Crystal, Symmetry, Theory, Density of states at the Fermi level [per eV per atom]
AgAu5Bi, P4/mmm, r2SCAN, 0.39
MnRh2IrS8, P2/m, r2SCAN, 0.51
BaPdZn3, Pm-3m, r2SCAN, 0.37
CaK3O6Pu2, C2/m, r²SCAN+U, 0.31
AgAu4La, F-43m, r2SCAN, 0.51
CoTiV2, Immm, r2SCAN, 0.89
Au3CaSn2, C2/m, r2SCAN, 0.31
Mo2NbW, Immm, r2SCAN, 0.41
Br3La6NiOs2, C2/m, r²SCAN+rVV10, 0.37
Co5Fe6Mn, Cmmm, r2SCAN, 0.46
Rh2Si2Sm, I4/mmm, r2SCAN, 0.45
CoGa3, P42/mnm, r2SCAN, 0.20
Gd2Co7-type Ni7Y2, -, r2SCAN, 0.76
AuSc4Se3, P2/c, r2SCAN, 0.52
Ca2Ge2Ir, P4/mbm, r2SCAN, 0.31
Ba3CaPd, Pm-3m, r2SCAN, 0.68
Co13Pt3, P-6m2, r2SCAN, 0.82
Gd6Mg23C, Fm-3m, r2SCAN, 0.49
Bi4InLa2, P-4m2, r²SCAN+rVV10, 0.26
Cr2LaP2, I4/mmm, r2SCAN, 0.49
Ga7InMg3, Cmcm, r2SCAN, 0.29
Sr6PdSb2, P-62m, r²SCAN+rVV10, 0.40
Cu2GaLa3, Cmmm, r2SCAN, 0.85
Sc11Fe4In9, Cmmm, r2SCAN, 0.47
CrRh6Ti, P4/mmm, r2SCAN, 0.86
Sr2Pt3ZnAs4, P-4m2, r2SCAN, 0.24
BaCoGe2Ni, I-4m2, r2SCAN, 0.40
Al3CuPd2Zr3, P-62m, r2SCAN, 0.49
AgCuMg, P4/nmm, r2SCAN, 0.29
Ga5In, P4/mmm, r2SCAN, 0.38
Co2Y3, Pnnm, r2SCAN, 0.65
Ga2Pd5Sc, I4/mmm, r2SCAN, 0.23